We ran r²SCAN on r²SCAN+rVV10 geometries on a freestanding (010)-oriented monoclinic ZrO2 (P21/c) thin film with a thickness of 8 cation layers (clean surface) (remark: not checked against measurements) and found that its surface energy (mean of both faces) is 1.41 J m-2, its excess energy over the monoclinic bulk crystal (space group P21/c) is 294.4 meV per cation and its unsigned vacuum potential jump ΔV_vac between opposite faces is 0.00 eV.